Calculated properties

formula  space group  system  method  electronic heat capacity coefficient γ by DMFT, per formula unit [mJ/(mol K²)]  largest instantaneous local moment along one axis by DMFT [μB]
Ag₃Cu₄O₈ (silver copper oxide)  P-1, no. 2  double counting: following, bands: r2scan, kelvin: 600  r²SCAN+DMFT at 600 K, paramagnetic  14.4  0.85